## NiTeO4 (No. 14)
r²SCAN linear response results
spin-wave bandwidth (linear response): 34 meV
paramagnetic Curie temperature θ_p from linear-response theory: -110 K
magnon velocity v_m calculated by the linear-response method: 14.6 km/s

## K2Ca2CuO2(CO3)2 (Cmce)
r²SCAN linear response results
spin-wave bandwidth (linear response): 542 meV
paramagnetic Curie temperature θ_p from linear-response theory: -313 K
magnon velocity v_m calculated by the linear-response method: 160.7 km/s

## KAg(CO3)F (No. 46)
r²SCAN linear response results
spin-wave bandwidth (linear response): 194 meV
paramagnetic Curie temperature θ_p from linear-response theory: -181 K
magnon velocity v_m calculated by the linear-response method: 126.5 km/s

## Ac3BiFe4O12 (Pm)
r²SCAN linear response results
spin-wave bandwidth (linear response): 108 meV
paramagnetic Curie temperature θ_p from linear-response theory: -882 K
magnon velocity v_m calculated by the linear-response method: 38.7 km/s

## LiV2F6 (No. 163), transition: Curie
r²SCAN linear response results
spin-wave bandwidth (linear response): 83 meV
spin wave stiffness coefficient calculated by the linear-response method: 90 meV Å²

## copper iron sulfide (No. 92)
r²SCAN linear response results
spin-wave bandwidth (linear response): 171 meV
paramagnetic Curie temperature θ_p from linear-response theory: -1305 K
magnon velocity v_m calculated by the linear-response method: 56.3 km/s

## CuFe2S3 (Cc)
r²SCAN linear response results
spin-wave bandwidth (linear response): 229 meV
paramagnetic Curie temperature θ_p from linear-response theory: -794 K
magnon velocity v_m calculated by the linear-response method: 60.7 km/s

## Sr3TiTcO7 (No. 107)
r²SCAN linear response results
spin-wave bandwidth (linear response): 247 meV
paramagnetic Curie temperature θ_p from linear-response theory: -1092 K
magnon velocity v_m calculated by the linear-response method: 105.7 km/s